DFT results

r2SCAN+D3(BJ)-ATM predicts that Sb1 Te1 Y2 (#12) has a volume of 29.3 Å³/atom.
r2SCAN meta-GGA gives As4 Ca1 Pb2 Zn1 (#82) a volume of 30.2 Å³/atom.
DFT (PBEsol) gives Al1 C2 Ga3 O2 (#42) a volume of 11.9 Å³/atom.
DFT (PBEsol) predicts that Cu4 S3 Se3 Zr2 (#8) has a volume of 19.3 Å³/atom.
rVV10 predicts that Sn3SeS5 (P3m1) has a volume of 24.1 Å³/atom.
DFT (PBEsol) predicts that Bi1 La1 Rb2 Te4 (#10) has a volume of 38.8 Å³/atom.
MACE-MPA-0 (machine-learned potential) gives TaRu3 (P63/mmc) a volume of 14.9 Å³/atom.
DFT (PBEsol) gives zinc-blende BeS (+1% biaxial strain in the (111) plane) a volume of 14.4 Å³/atom.